Simulation summary

α-Al2O3, pair made of oxygen-site fluorine and aluminum-site zinc, charge +1, spin 1/2, about C1 symmetry, nucleus: Al with 6 O at 1.85 to 1.95 Å, 1.95 Å from the atom with the most spin
functional: PBEsol on HSE06 geometries
²⁷Al CQ: 3.38 MHz
∫(ρ↑ − ρ↓) dV over the atom's Voronoi cell: -0.003 electrons

AlN, pair made of nitrogen-site oxygen and aluminum-site zirconium, charge +1, spin 1/2, about Cs symmetry, nucleus: Al with 4 N at 1.86 to 1.93 Å, 2.95 Å from the atom with the most spin, mean of 2 alike
functional: DD-PBE0 on HSE06 geometries
²⁷Al CQ: -5.29 MHz
∫(ρ↑ − ρ↓) dV over the atom's Voronoi cell: 0.013 electrons